TPSS run on orthorhombic RuAu3 (space group Cmmm) finished: average DOS within approximately ±0.2 eV of the Fermi level = 0.725 states/eV per atom, mean Fermi speed = 3.789 10⁵ m/s
r²SCAN run on Sc2CuGa3 (space group P3m1) finished: average DOS within approximately ±0.2 eV of the Fermi level = 0.198 states/eV per atom, Drude plasma energy ħω_p averaged over directions = 2.411 eV, ħω_p,ab = 2.738 eV, c-axis Drude plasma frequency = 1.562 eV, ρ0λ averaged over transport directions = 41.69 10⁻¹⁶ Ω m², ab-plane ρ × λ = 32.79 10⁻¹⁶ Ω m²
mBEEF run on TaAl2 (space group P4/nmm) finished: average DOS within approximately ±0.2 eV of the Fermi level = 0.784 states/eV per atom
vdW-DF-C09 run on hexagonal TiGe (space group P63/mmc) finished: average DOS within approximately ±0.2 eV of the Fermi level = 0.528 states/eV per atom, mean Fermi speed = 3.224 10⁵ m/s
r²SCAN+SOC run on tetragonal Zr2Ag3 (space group P4/nmm), +1% biaxial strain in the (100) plane finished: average DOS within approximately ±0.2 eV of the Fermi level = 0.583 states/eV per atom
HSE run on orthorhombic WTaRuNi (space group Pmmm) finished: average DOS within approximately ±0.2 eV of the Fermi level = 0.565 states/eV per atom, mean Fermi speed = 5.903 10⁵ m/s
HSE run on tetragonal LaNiSiN (space group P4/nmm) finished: average DOS within approximately ±0.2 eV of the Fermi level = 0.364 states/eV per atom
HSE run on LaZnAs (space group P3m1), on the lattice of LaAuAs finished: average DOS within approximately ±0.2 eV of the Fermi level = 0.117 states/eV per atom
WC run on Hf3ZnN (space group Pm-3m) finished: average DOS within approximately ±0.2 eV of the Fermi level = 0.523 states/eV per atom
BEEF-vdW run on tetragonal CaCuGeH (space group P4/nmm) finished: average DOS within approximately ±0.2 eV of the Fermi level = 0.360 states/eV per atom
MS-B86bl run on Cu2IrAg (space group P4/mmm) finished: average DOS within approximately ±0.2 eV of the Fermi level = 0.566 states/eV per atom
HSE run on rhombohedral TaV2C2 (space group R-3m) finished: average DOS within approximately ±0.2 eV of the Fermi level = 0.366 states/eV per atom
GGA-PBEsol run on orthorhombic SrPt3O6 (space group Cmmm) finished: average DOS within approximately ±0.2 eV of the Fermi level = 0.178 states/eV per atom, GH = 58.32 GPa, E_Hill = 159.3 GPa, ν (Hill average) = 0.366, vL (polycrystal) = 5.151 km/s, isotropic aggregate VS = 2.369 km/s
r²SCAN run on LaCuAl5 (space group P4/mmm) finished: average DOS within approximately ±0.2 eV of the Fermi level = 0.334 states/eV per atom
WC run on hexagonal W4TaN5 (space group P-6m2) finished: average DOS within approximately ±0.2 eV of the Fermi level = 0.418 states/eV per atom
r²SCAN run on TiTa3Si2 (space group Fmm2) finished: average DOS within approximately ±0.2 eV of the Fermi level = 0.570 states/eV per atom
r²SCAN+SOC run on orthorhombic NbMo4Si (space group Amm2), +2% uniaxial strain along [001] finished: average DOS within approximately ±0.2 eV of the Fermi level = 0.783 states/eV per atom, E_strained − E_unstrained = 4.364 meV/atom, uniaxial tensile stress (negative in compression) = 4.582 GPa
HSE run on body-centered cubic vanadium, started as R-3m finished: average DOS within approximately ±0.2 eV of the Fermi level = 1.172 states/eV per atom, mean Fermi speed = 6.303 10⁵ m/s, energy relative to the body-centred cubic (bcc) structure = 0.00 meV/atom
r²SCAN+rVV10+SOC run on tetragonal AgInSn2 (space group P4/mmm) finished: average DOS within approximately ±0.2 eV of the Fermi level = 0.394 states/eV per atom, mean Fermi speed = 9.644 10⁵ m/s
r²SCAN run on MgRh2In (space group P4/mmm) finished: average DOS within approximately ±0.2 eV of the Fermi level = 0.334 states/eV per atom, mean Fermi speed = 6.771 10⁵ m/s, Drude plasma energy ħω_p averaged over directions = 5.474 eV, ħω_p,ab = 5.452 eV, c-axis Drude plasma frequency = 5.519 eV, ρ0λ averaged over transport directions = 12.62 10⁻¹⁶ Ω m²
HSE12+SOC run on hexagonal Ti2ZrMoN4 (space group P-6m2) finished: average DOS within approximately ±0.2 eV of the Fermi level = 0.369 states/eV per atom
WC run on monoclinic Pt2AgAu (space group P2/m), -1% biaxial strain in the (001) plane finished: average DOS within approximately ±0.2 eV of the Fermi level = 0.468 states/eV per atom, mean Fermi speed = 6.645 10⁵ m/s
HSE run on tetragonal BaAgSn (space group P4/nmm) finished: average DOS within approximately ±0.2 eV of the Fermi level = 0.635 states/eV per atom
r²SCAN run on orthorhombic ScV5 (space group Cmmm) finished: average DOS within approximately ±0.2 eV of the Fermi level = 1.512 states/eV per atom
PBEsol+U run on orthorhombic La2Ag2Al (space group Immm) finished: average DOS within approximately ±0.2 eV of the Fermi level = 1.032 states/eV per atom
r²SCAN run on TaRhPtPd (space group I-4m2) finished: average DOS within approximately ±0.2 eV of the Fermi level = 0.547 states/eV per atom, mean Fermi speed = 4.189 10⁵ m/s, Drude plasma energy ħω_p averaged over directions = 4.812 eV, ħω_p,ab = 4.626 eV, c-axis Drude plasma frequency = 5.164 eV, ρ0λ averaged over transport directions = 11.93 10⁻¹⁶ Ω m²
HSE run on tetragonal MgMnNi4Au2N2 (space group I4/mmm), -1% biaxial strain in the (100) plane (remark: not the ground state) finished: average DOS within approximately ±0.2 eV of the Fermi level = 0.145 states/eV per atom, spin polarization P close to the Fermi level = -18.19 %, maximum local spin moment = 3.462 Bohr magnetons
MS-PBEl run on trigonal ZrWS2Te2 (space group P3m1), at 6 GPa finished: average DOS within approximately ±0.2 eV of the Fermi level = 0.420 states/eV per atom
GGA-PBEsol run on tetragonal FeCu2Ga4 (space group I4/mmm), -3% biaxial strain in the (100) plane finished: average DOS within approximately ±0.2 eV of the Fermi level = 0.483 states/eV per atom, E_strained − E_unstrained = 21.26 meV/atom, mean in-plane stress σ∥ (positive = tensile) = -8.700 GPa
BLYP run on tetragonal NbSiSb (space group P4/nmm) finished: average DOS within approximately ±0.2 eV of the Fermi level = 0.233 states/eV per atom
MS2 run on hexagonal cobalt monoboride (space group P63/mmc), on the lattice of IrB (remark: doubtful) finished: average DOS within approximately ±0.2 eV of the Fermi level = 0.381 states/eV per atom, mean Fermi speed = 2.599 10⁵ m/s, maximum local spin moment = 0.150 Bohr magnetons
r²SCAN run on hexagonal SrCd2Ag3 (space group P6/mmm) finished: average DOS within approximately ±0.2 eV of the Fermi level = 0.296 states/eV per atom, Drude plasma energy ħω_p averaged over directions = 6.137 eV, ħω_p,ab = 5.162 eV, c-axis Drude plasma frequency = 7.726 eV, ρ0λ averaged over transport directions = 13.58 10⁻¹⁶ Ω m², ab-plane ρ × λ = 17.80 10⁻¹⁶ Ω m²